Computed values

SrZnCoF<sub>6</sub> (space group P-31c, no. 163) | r2SCAN+U | Sr-projected mean phonon frequency 137 cm⁻¹ | Zn-projected mean phonon frequency 192 cm⁻¹ | Co-projected mean phonon frequency 220 cm⁻¹ | F-projected mean phonon frequency 269 cm⁻¹
LiAsO<sub>3</sub> (space group C2/c, no. 15) | r²SCAN | Li-projected mean phonon frequency 354 cm⁻¹ | As-projected mean phonon frequency 320 cm⁻¹ | O-projected mean phonon frequency 466 cm⁻¹
Fe<sub>3</sub>B<sub>2</sub> (space group P4/mbm, no. 127) | r²SCAN | Fe-projected mean phonon frequency 250 cm⁻¹ | B-projected mean phonon frequency 535 cm⁻¹
Y<sub>2</sub>Co(SO<sub>4</sub>)<sub>2</sub>(TeO<sub>3</sub>)<sub>2</sub> (space group P-1, no. 2) | r2SCAN+U | Y-projected mean phonon frequency 181 cm⁻¹ | Co-projected mean phonon frequency 214 cm⁻¹ | Te-projected mean phonon frequency 183 cm⁻¹ | S-projected mean phonon frequency 687 cm⁻¹ | O-projected mean phonon frequency 474 cm⁻¹